Simulation summary

PBEsol on HSE06 geometries predicts that B(i) in α-quartz silica in P3_221 (charge +2, spin 1/2, about C1 symmetry, nucleus: O with 2 Si at 1.59 to 1.63 Å, 2.67 Å from the atom with the most spin) (remark: this charge is never the stable one) has an isotropic ¹⁷O hyperfine coupling a of -28.6 MHz, an axial ¹⁷O hyperfine coupling b (A∥ = a + 2b) of -8.36 MHz, a quadrupole coupling eQVzz/h of ¹⁷O of -4.98 MHz and a net spin on the atom (in its Voronoi cell) of 0.064 electrons.

HSE06-D3(BJ)//r2SCAN+rVV10 gives the reaction N-H* + Hf(OtBu)4 → N-Hf(OtBu)3* + tBuOH (Hf(OtBu)4 = tetrakis(tert-butoxo)hafnium) on amorphous Si3N4 with 4.3 NH2 and 4.3 NH per nm² (2.33 nm² cell) (remark: r2SCAN+rVV10 missed its lab check on barriers; its edge-sharing tetrahedra may be unusually reactive; one patch of a glass that a learned potential made; the slab has a lower form) an activation barrier (from the adsorbed state) of 0.53 eV and a transition-state energy (relative to the separated reactants) of -1.01 eV.

LC-ωPBE-D3(BJ)/SMD//B3LYP-D4 gives the aqueous cleavage of the Si-Br bond of Si(SiH3)3-Br (a cluster model of silicon after a halogen's etch) by F⁻ (3 further explicit waters, etchant at 1 mol/L, associative path) (remark: this method missed its lab check; no saddle was found, so a constrained structure stands in for it; in ωB97M-V/SMD it lies below a neighboring minimum, so is no barrier from that side) a Gibbs energy of the first transition state relative to the separated reactants (Si-F forms, 25 °C) of 38.6 kJ/mol.

HSE06 on r2SCAN geometries gives a Ga atom (bonded to 4 O; 3.68 Å from the defect) at interstitial H (charge -1; as H on metal; nearest metals Ga at 1.6 Å, In at 2.1 Å, Ga at 2.9 Å, Ga at 3.3 Å and Ga at 3.7 Å) in amorphous In-Ga-Zn oxide (In:Ga:Zn = 2:1:1) (remark: such values missed their lab check; a learned potential made the glass; usually not the lowest form at this charge; includes a lasting rearrangement of the glass; the sign means little, as η is near 1) a quadrupole coupling C_Q of ⁷¹Ga of -14.7 MHz.